DFT results

Crystal; Case; Theory; Remark; O K-edge peak absorption cross section (single peak) [Mb]
reduced-density amorphous InGaZnO4 (ρ = 5.24 g cm⁻³); "O atom (of a hydroxyl; neighbours Ga at 1.84 Å (which has 4 O), Zn at 2.00 Å (4 O); H at 0.982 Å; 0.98 Å from the defect) at interstitial H (charge +1; as a hydroxyl; nearest metals Ga at 2.3 Å, Zn at 2.6 Å, Zn at 2.8 Å, Ga at 3.3 Å and In at 3.5 Å), broadened by 1 eV, energy scale aligned to the experimental peak of ZnO"; LAK with a full core hole on r²SCAN geometries; "not checked against measurements; a learned potential made the glass"; 1.35